Tc (Fm-3m) by AM05 → DOS near EF (about ±0.4 eV) 1.066 states/eV per atom, polarization-averaged intraband plasma energy 10.61 eV, directionally averaged resistivity–mean free path product 3.455 10⁻¹⁶ Ω m²
ordered Ta0.5Nb0.5Cl4 (C2) by GW (G0W0@PBE) → theoretical band-gap energy 2.4 eV
hP12-WB2, neutral point defect V_B (site 2 of 3), 48 atoms per supercell by r2SCAN+rVV10 → DOS near EF (about ±0.4 eV) 0.267 states/eV per atom
wolframite InTaO4 (P2/c), (010) surface, 5.8 Å film by MACE-MPA-0+D3(BJ) (machine-learned potential) → specific surface energy 1.0 J/m^2